First-principles data

| formula | symmetry | method | result |
|---|---|---|---|
| orthorhombic iron germanide Fe7Ge4 | Cmcm | DFT-r2SCAN | calculated density 7.98 g/cm³; decomposition energy ΔEd (compound minus competing phases) 92 meV/atom; cohesive energy 4.35 eV/atom; electronic density of states at the Fermi level N(EF) 0.54 per eV per atom |
| triclinic PbCuAsO4 | P-1 | r2SCAN+U+rVV10 | calculated density 6.62 g/cm³; decomposition energy ΔEd (compound minus competing phases) 7 meV/atom |
| SrPd2As2 | I4/mmm | DFT-PBEsol | calculated density 7.72 g/cm³; decomposition energy ΔEd (compound minus competing phases) 5 meV/atom; electronic density of states at the Fermi level N(EF) 0.37 per eV per atom |
| rhombohedral Sn4GeTe4Se | R3m | r2SCAN+rVV10 | calculated density 6.29 g/cm³; decomposition energy ΔEd (compound minus competing phases) 28 meV/atom; cohesive energy 3.32 eV/atom |